First-principles data

optB88-vdW//rev-vdW-DF2 gives RhCp(CO)2 adsorbed on Rh(211) precovered with 7.9 O per nm² (slab cell with a surface area of 1.78 nm²) (remark: the same calculation in rev-vdW-DF2 missed its lab check on clean surfaces; the layer rearranges into a higher form than its reference, and a lower one may exist; an adsorbate's ring lies on the surface, and has nearly left its metal; a bond is so stretched that an adsorbate may be little more than its pieces; it may split as it lands) a change in adsorption energy from the clean surface (positive if weaker) of 2.63 eV. r2SCAN+rVV10//rev-vdW-DF2 gives MoCl₄ adsorbed on Mo(321) with an Al precoverage of 5.4 nm⁻² (slab cell with a surface area of 1.11 nm²) (remark: the same calculation in rev-vdW-DF2 missed its lab check on clean surfaces; it may split as it lands; an adsorbed state may be short-lived) a change in adsorption energy from the clean surface (positive if weaker) of 1.65 eV. r2SCAN+rVV10//rev-vdW-DF2 predicts that Cu(dmap)2 adsorbed on Al-terminated θ-CuAl2(001) precovered with 1.6 dmap per nm² (1.83 nm² cell, dmap: 1-dimethylamino-2-propoxide) (remark: the same calculation in rev-vdW-DF2 missed its lab check on clean surfaces; the layer rearranges into a higher form than its reference, and a lower one may exist; a bond is so stretched that an adsorbate may be little more than its pieces; the clean surface was searched harder than the layer; it binds differently on the clean surface) has a change in adsorption energy from the clean surface (positive if weaker) of 1.88 eV. optB88-vdW//rev-vdW-DF2 predicts that AlH₃(N(CH₃)₃) adsorbed on Al/Sc-terminated Al₃Sc(111) precovered with 3.4 N(CH₃)₂ per nm² (slab cell with a surface area of 1.16 nm²) (remark: the same calculation in rev-vdW-DF2 missed its lab check on clean surfaces; the layer rearranges into a higher form than its reference, and a lower one may exist; an adsorbed state may be short-lived; it may split as it lands) has a change in adsorption energy from the clean surface (positive if weaker) of 0.93 eV. optB88-vdW//rev-vdW-DF2 predicts that SiH₃Cl on MnP-type RhSi(011) (axes b < a < c), Si termination, precovered with 12.6 Si per nm² (slab cell with a surface area of 1.58 nm²) (remark: the same calculation in rev-vdW-DF2 missed its lab check on clean surfaces; an adsorbed state may be short-lived; the search may have missed a lower arrangement of the layer; the clean surface was searched harder than the layer; it binds differently on the clean surface) has a change in adsorption energy from the clean surface (positive if weaker) of 0.13 eV. rev-vdW-DF2 gives SiH₄ adsorbate on RuSi(110) in the CsCl structure, terminated by both Ru and Si, carrying 14.4 preadsorbed Si per nm² (slab cell with a surface area of 0.97 nm²) (remark: this method missed its lab check on clean surfaces; an adsorbed state may be short-lived; it may split as it lands; it binds differently on the clean surface) a change in adsorption energy from the clean surface (positive if weaker) of 1.35 eV. RPBE//rev-vdW-DF2 gives Si₂Cl₆ on Si-terminated tetragonal MoSi₂(112) with 2.4 (CH₃)₃CN nm⁻² preadsorbed (slab cell with a surface area of 1.65 nm²) (remark: the same calculation in rev-vdW-DF2 missed its lab check on clean surfaces; the clean surface's cell may differ in width) a change in adsorption energy from the clean surface (positive if weaker) of 0.00 eV. rev-vdW-DF2 predicts that atomic I adsorbed on Co/Si-terminated CoSi(100) precovered with 1.3 iPr-amd per nm² (1.56 nm² cell, iPr-amd: N,N'-diisopropylacetamidinate) (remark: this method missed its lab check on clean surfaces; the clean surface's cell may differ in width) has a change in adsorption energy from the clean surface (positive if weaker) of -0.06 eV. optB88-vdW//rev-vdW-DF2 gives CH₃OH adsorbed on a Ru(0001) slab already carrying 3.1 Me-amd per nm² (1.59 nm² cell, Me-amd: N,N'-dimethylacetamidinate) (remark: the same calculation in rev-vdW-DF2 missed its lab check on clean surfaces; the clean surface's cell may differ in width; it binds differently on the clean surface) a change in adsorption energy from the clean surface (positive if weaker) of 0.41 eV. optB88-vdW//rev-vdW-DF2 predicts that O₃ adsorbed on Ir(211) with an O precoverage of 9.1 nm⁻² (slab cell with a surface area of 1.09 nm²) (remark: the same calculation in rev-vdW-DF2 missed its lab check on clean surfaces; the layer rearranges into a higher form than its reference, and a lower one may exist; an adsorbed state may be short-lived; it may split as it lands; a stray imaginary mode, so a lower structure may lie near; the layer has a lower arrangement that the search missed; the search may have missed a lower arrangement of the layer) has a change in adsorption energy from the clean surface (positive if weaker) of 2.43 eV. RPBE//rev-vdW-DF2 gives TiCpCl3 adsorbed on Al-terminated γ-TiAl(110) precovered with 3.7 CH3CH(CH2)CH3 per nm² (slab cell with a surface area of 1.37 nm²) (remark: the same calculation in rev-vdW-DF2 missed its lab check on clean surfaces; the surface itself rearranges; may include the slab's own magnetism; may include a further rebuilding of the surface; it binds differently on the clean surface) a change in adsorption energy from the clean surface (positive if weaker) of 0.64 eV. rev-vdW-DF2 predicts that Ti(N(CH3)2)3Cp adsorbed on Si-terminated C54-TiSi2(111) precovered with 13.2 H per nm² (slab cell with a surface area of 1.82 nm²) (remark: this method missed its lab check on clean surfaces; the search may have missed a lower arrangement of the layer; may include a further rebuilding of the surface; it binds differently on the clean surface) has a change in adsorption energy from the clean surface (positive if weaker) of 0.51 eV. optB88-vdW//rev-vdW-DF2 predicts that SiHCl₃ on NbSi₂(101̄2) with Si termination and an F precoverage of 11.7 per nm² (slab cell with a surface area of 1.53 nm²) (remark: the same calculation in rev-vdW-DF2 missed its lab check on clean surfaces; the surface itself rearranges; the layer rearranges into a lower form than its reference; an adsorbed state may be short-lived; may include a further rebuilding of the surface) has a change in adsorption energy from the clean surface (positive if weaker) of 0.00 eV. r2SCAN+rVV10//rev-vdW-DF2 predicts that SiH₂I₂(ads) on (Ni,Si)-terminated NiSi(111) with Cl preadsorbed at 6.9 nm⁻² (slab cell with a surface area of 1.16 nm²) (remark: the same calculation in rev-vdW-DF2 missed its lab check on clean surfaces; it may split as it lands; an adsorbed state may be short-lived; it binds differently on the clean surface) has a change in adsorption energy from the clean surface (positive if weaker) of 0.24 eV. RPBE//rev-vdW-DF2 gives Ni(CO)4 adsorbed on Ni-terminated δ-Ni2Si(100) (axes b < a < c) precovered with 3.8 Cl per nm² (1.05 nm² cell) (remark: the same calculation in rev-vdW-DF2 missed its lab check on clean surfaces; the layer rearranges into a higher form than its reference, and a lower one may exist; it may split as it lands; an adsorbed state may be short-lived) a change in adsorption energy from the clean surface (positive if weaker) of 0.47 eV. RPBE//rev-vdW-DF2 predicts that Ni(dmap)2 adsorbed on Al/Ni-terminated NiAl(110) precovered with 1.8 dmap per nm² (1.64 nm² cell, dmap: 1-dimethylamino-2-propoxide) (remark: the same calculation in rev-vdW-DF2 missed its lab check on clean surfaces; the search may have missed a lower arrangement of the layer; the clean surface was searched harder than the layer; it binds differently on the clean surface) has a change in adsorption energy from the clean surface (positive if weaker) of 0.85 eV. rev-vdW-DF2 predicts that Al(CH3CH(CH2)CH3)3 adsorbed on Al-terminated RuAl(100) precovered with 1.9 acac per nm² (1.61 nm² cell, acac: acetylacetonate) (remark: this method missed its lab check on clean surfaces; it binds differently on the clean surface) has a change in adsorption energy from the clean surface (positive if weaker) of -0.17 eV. RPBE//rev-vdW-DF2 predicts that the WBr₅ adsorbate on a tetragonal WSi₂(112) slab with Si termination and a pre-existing Cl adlayer of 6.4 atoms nm⁻² (slab cell with a surface area of 1.24 nm²) (remark: the same calculation in rev-vdW-DF2 missed its lab check on clean surfaces; the surface itself rearranges; the layer rearranges into a higher form than its reference, and a lower one may exist; the layer has a lower arrangement that the search missed; may include a further rebuilding of the surface; it binds differently on the clean surface) has a change in adsorption energy from the clean surface (positive if weaker) of 2.71 eV.